DFT (LDA) gives Nb<sub>6</sub>CN<sub>2</sub> in P312 (remark: doubtful: it includes the strain energy of another functional's geometry) an energy of mixing from Nb2N and Nb2C in the P-31m structure of -22.87 meV/atom.